Within DFT (PBEsol), a neutral Ir vacancy (next to 10 Ir and 2 Ta) in TaIr7 (space group Fm-3m) (32-atom cell) is found to have a mean density of states in a window of roughly ±0.4 eV centred on EF of 0.788 states/eV per atom. Iodine incorporated on the sulfur sublattice (I(S)) (site 2 of 2) in 4H-zinc sulphide (on 1 of 16 sublattice sites) was studied in DFT (PBEsol), where its calculated energy of the lowest unoccupied state relative to the highest occupied state equals 0.000 eV. Zn substituting for Al in CaGa3Al (space group I4mm) (1 in 9) was studied in optB88-vdW (remark: doubtful: it includes the strain energy of another functional's geometry), where its substitution energy equals -0.1 eV. A slab cut parallel to the (101̄1) plane of Ta₅Nb₂Ni₆ (thickness: approx. 8 Å, indexing: ordered cell, substitution: Mo for outermost Nb) was studied in r2SCAN meta-GGA, where its mean density of states in a window of roughly ±0.2 eV centred on EF equals 1.018 states/eV per atom. Within WC, a (110)-oriented ScZrPtPd surface (space group F4̄3m, cubic) (7.0 Å slab) is found to have a work function of 3.3 eV. Within r2SCAN meta-GGA, MgLaCuP₂ (space group P3m1, trigonal) is found to have an electron band mass of 0.53 m_0. Within r²SCAN+rVV10, a sheet of Mg2Ga2S5 (space group P-3m1) (1 layer) is found to have an electron band mass of 0.21 m_0. Within DFT (PBEsol), TiTa₅Ge₃ (space group R3, rhombohedral) is found to have an average volume per atom of 18 Å3/atom. Cs₂ZnSi (space group Cmcm, orthorhombic) was studied in r2SCAN meta-GGA, where its cell parameter a equals 11.63 Å, its unit-cell parameter b equals 7.873 Å and its c-axis lattice parameter equals 6.658 Å. Within GFN1-xTB (tight binding), copper incorporated on the niobium sublattice (Cu(Nb)) in 2H-niobium diselenide (on 1 of 8 sublattice sites) (remark: doubtful: it relaxed to a cell whose proportions differ from the given one's by over 8%) is found to have a mean density of states in a window of roughly ±0.4 eV centred on EF of 0.908 states/eV per atom. Si7Ge3Sn4 (space group P1) was studied in mBEEF, where its calculated energy of the lowest unoccupied state relative to the highest occupied state equals 0.000 eV. W substituting for Cd in wurtzite CdS (space group P63mc) (1 in 18) was studied in r2SCAN meta-GGA (remark: doubtful), where its net μ_spin per cell equals 0.250 μ_B and its maximum local spin moment equals 0.163 μ_B. Within DFT (PBEsol), a (110)-oriented WRu₂Zn surface (space group P4/mmm, tetragonal) (6.5 Å slab) is found to have a mean density of states in a window of roughly ±0.2 eV centred on EF of 0.942 states/eV per atom. a (100)-oriented LaIrAl₃ surface (space group I4mm, tetragonal) (6.4 Å slab) was studied in BLYP, where its work function equals 3.4 eV. Within HSE06 hybrid DFT, neutral hydrogen at an interstitial site (Hᵢ) in YbP (ytterbium phosphide) (space group Fm3̄m, cubic) (phosphorus-rich, 32 atoms/cell) (remark: doubtful: it includes the strain energy of another functional's geometry) is found to have a defect formation enthalpy ΔHf of -0.5 eV. The (010) surface of Mg2LaPd (space group Cmcm) (10.4 Å film) was studied in PET-MAD-S 1.6 (machine-learned potential), where its surface formation energy equals 1.0 J m-2. Within DFT (PBEsol), the (111) surface of Ca6Sn2O (space group Fm-3m) (16.9 Å film) is found to have a surface formation energy of 0.9 J m-2. Within HSE06 hybrid DFT, SrCaU2O8 (space group P2/m) is found to have a calculated largest eigenvalue gap in the neighborhood of the Fermi level of 3.656 eV and a calculated energy of the lowest unoccupied state relative to the highest occupied state of 3.656 eV. The (100) surface of Ta2PtPd4 (space group C2/m) (8.9 Å film) was studied in HSEsol+SOC, where its mean density of states in a window of roughly ±0.2 eV centred on EF equals 0.474 states/eV per atom. a (100)-oriented TlSbO₄ surface (space group Cmmm, orthorhombic) (10.3 Å slab) was studied in WC (remark: doubtful: it includes the strain energy of another functional's geometry), where its surface formation energy equals 1.6 J m-2. Within r²SCAN+D3(BJ)+SOC, a neutral calcium vacancy (V(Ca)) in Ca₂Pt₃PdGe₄ (space group P4̄m2, tetragonal) (30-atom supercell, referenced to the pure elements) (remark: doubtful: it includes the strain energy of another functional's geometry) is found to have a defect formation enthalpy ΔHf of 4.0 eV. Within BLYP, a (110)-oriented Y₂IrNi surface (space group Fm3̄m, cubic) (11.9 Å slab) (remark: doubtful: it includes the strain energy of another functional's geometry) is found to have a surface formation energy of 1.0 J m-2. a (100)-oriented U₂TlSe₆ surface (space group Immm, orthorhombic) (7.8 Å slab) was studied in DFT-LDA (remark: doubtful: it includes the strain energy of another functional's geometry), where its surface formation energy equals 1.0 J m-2. Within HSE06 hybrid DFT, selenium incorporated on the oxygen sublattice (Se(O)) (site 3 of 3) in WPO₅ (space group C2/c, monoclinic) (on 1 of 20 sublattice sites) (remark: doubtful: the average over energy may be far from the value at the Fermi level itself, and can even change the other way) is found to have a mean density of states in a window of roughly ±0.4 eV centred on EF of 0.233 states/eV per atom. Within HSE06 hybrid DFT, PdAg₅ (space group Cmmm, orthorhombic) is found to have a calculated bandgap energy of 0.0 eV. Within r2SCAN meta-GGA, a neutral tellurium vacancy (V(Te)) (site 1 of 3) in Mo₂Re₂S₅Te₃ (space group Pm, monoclinic) (calculated in a cell of 48 atoms) (remark: doubtful: the cells may differ in a second way, such as a distortion that only some of them made, so their differences needn't come from the stated change) is found to have a mean density of states in a window of roughly ±0.4 eV centred on EF of 0.348 states/eV per atom. Within r2SCAN meta-GGA, a neutral niobium vacancy (V(Nb)) in Nb₂WMo (space group P4/mmm, tetragonal) (calculated in a cell of 32 atoms) is found to have an average outward breathing displacement of the defect's nearest neighbours of -0.051 Å and a maximum host-atom displacement of 0.054 Å. Within HSE06 hybrid DFT, Br substituting for S (site 2 of 3) in Cu2CdSiS4 (space group Pmn21) (1 in 16) is found to have a substitution energy of 2.0 eV. Within r2SCAN meta-GGA, sulfur incorporated on the oxygen sublattice (S(O)) (3-fold site) in antarcticite (CaH₁₂O₆Cl₂) (on 1 of 12 sublattice sites) is found to have a substitution energy of 3.3 eV. Within r2SCAN meta-GGA, a (112̄0)-oriented SrHfB₂C₂ surface (space group P3̄m1, trigonal) (4.4 Å slab) is found to have an average nearest-neighbor distance ⟨dNN⟩ of 1.960 Å, a film thickness measured between the outermost atomic centers of 4.476 Å and a minimum atomic pair distance r_min of 1.559 Å. A neutral ruthenium vacancy (V(Ru)) in Hf₂RuSi₂ (space group C2/m, monoclinic) (calculated in a cell of 30 atoms) was studied in r²SCAN+SOC, where its mean density of states in a window of roughly ±0.4 eV centred on EF equals 0.456 states/eV per atom. Within r²SCAN+SOC, Os substituting for Ru in RuSn2 (space group I4/mcm) (1 in 8) (remark: doubtful: it includes the strain energy of another functional's geometry) is found to have a substitution energy of 0.9 eV.